Simulation summary

triply charged cation [Rh(NH3)(H2O)5]³⁺ in water, octahedral, S = 0
functional: B3LYP-D4/C-PCM with no outer waters
bond length from Rh to ammonia: 2.025 Å
shortest bond length from Rh to water: 2.044 Å
longest bond length from Rh to water: 2.096 Å